DFT results

r²SCAN run on NbSi [Cmcm, no. 63] finished: formation enthalpy = -0.6 eV atom⁻¹
r²SCAN run on Cu2InBS4 [I-4] finished: formation enthalpy = -0.5 eV atom⁻¹
PBE0 run on Ba2Al6O11 [Pnnm] finished: formation enthalpy = -3.2 eV atom⁻¹
r²SCAN run on BaLaMgRuO6 [F-43m, no. 216] finished: formation enthalpy = -2.6 eV atom⁻¹
r²SCAN run on Mg2GeSiAs4 [I-4] finished: formation enthalpy = -0.4 eV atom⁻¹
r²SCAN run on Pt8In2P [P4/mmm, no. 123] finished: formation enthalpy = -0.5 eV atom⁻¹
r²SCAN run on PbFCl-type lanthanum sulfofluoride finished: formation enthalpy = -3.5 eV atom⁻¹
r2SCAN+rVV10 run on In3Te2 [R-3m, no. 166] finished: formation enthalpy = -0.3 eV atom⁻¹
r²SCAN run on Ti5Al3N [P63/mcm] finished: formation enthalpy = -0.7 eV atom⁻¹
r²SCAN run on ThFe2Ge2 [I4/mmm, no. 139] finished: formation enthalpy = -0.4 eV atom⁻¹
r²SCAN run on Y3HgSe2 [Immm, no. 71] finished: formation enthalpy = -1.6 eV atom⁻¹
r2SCAN+rVV10 run on InAlO2 [Pna21] finished: formation enthalpy = -2.3 eV atom⁻¹
r²SCAN run on ErNbO4 [C2/c] finished: formation enthalpy = -3.5 eV atom⁻¹
r²SCAN run on Mn2SiB2 [Cmmm, no. 65] finished: formation enthalpy = -0.3 eV atom⁻¹
r²SCAN run on Pd13Ge2 [C2/m] finished: formation enthalpy = -0.2 eV atom⁻¹
r2SCAN+rVV10 run on AuPb2Sn [I-42m, no. 121] finished: formation enthalpy = -0.1 eV atom⁻¹
r²SCAN run on CsCl-type MnHg [Pm-3m, no. 221] finished: formation enthalpy = 0.0 eV atom⁻¹; vs experimental value: formation enthalpy -1 kcal/mol
r²SCAN run on Nb5S4 [I4/m, no. 87] finished: formation enthalpy = -1.0 eV atom⁻¹
r2SCAN+U+rVV10 run on CaCu2O4 [I4_1/a, no. 88] finished: formation enthalpy = -1.5 eV atom⁻¹
HSE06+D3 run on As2Se3 [P21/c] finished: formation enthalpy = -0.1 eV atom⁻¹; vs experimental value: formation enthalpy -102.5 kJ/mol (monoclinic, 298.15 K)
r2SCAN+rVV10 run on CsLaTe2 [R-3m, no. 166] finished: formation enthalpy = -1.8 eV atom⁻¹
r2SCAN+rVV10 run on AgHg2GaS4 [I-42m] finished: formation enthalpy = -0.4 eV atom⁻¹
rev-vdW-DF2 run on aluminium monoselenide [P6_3/mmc, no. 194] finished: formation enthalpy = -0.7 eV atom⁻¹
PBE0 run on SrAuO2 [C2/m, no. 12] finished: formation enthalpy = -1.5 eV atom⁻¹